Computed values

* GeTe [R3m], polar rhombohedral structure, in tension along [10-1-1], other stresses relaxed: r2SCAN meta-GGA d(Ge–Te) of the most stretched bond at tensile strain ε = 0% 3.297 Å, d(Ge–Te) of the most stretched bond at tensile strain ε = 1% 3.340 Å, d(Ge–Te) of the most stretched bond at tensile strain ε = 2.5% 3.404 Å, d(Ge–Te) of the most stretched bond at tensile strain ε = 5% 3.511 Å, d(Ge–Te) of the most stretched bond at tensile strain ε = 5.6% 3.534 Å, d(Ge–Te) of the most stretched bond at tensile strain ε = 6.2% 3.559 Å